1. chalcopyrite magnesium germanium diarsenide: r²SCAN weight loss as arsenic in the first decomposition step 10.1 %